Simulation summary

As–As bonded As dangling bond with two further Ga back-bonds, close to the Al2O3-on-As-terminated GaAs(001) interface, 1.6 Å into the GaAs from interface 2, the lower As-terminated (001) face of GaAs against Al2O3, total charge 0, reaction: As-H + H2O → As-OH + H2; DFT-r2SCAN (remark: one path at one site in one model; a route with other bond changes is lower; an end point may not be fully relaxed; more than one step, with one saddle converged; the path dips below its start; a lower spin state wasn't relaxed; only H's modes are counted, with one too many at the saddle; not checked against measurements); zero-point energy of the transition state minus that of the reactant state, with hydrogen -0.101 eV; forward-barrier shift from zero-point motion with deuterium -0.071 eV; zero-point vibrational energy correction to the reverse activation barrier, ordinary hydrogen (¹H) -0.031 eV; zero-point energy correction to the reverse barrier for deuterium -0.022 eV; ZPE(final state) − ZPE(initial state), H isotope -0.070 eV; ΔE_ZPE (reaction, D) -0.049 eV